Simulation summary

formula  space group  method  CBM effective mass [m0]
Cs₂O₄Pu  I4/mmm  DFT (r2SCAN)  4.70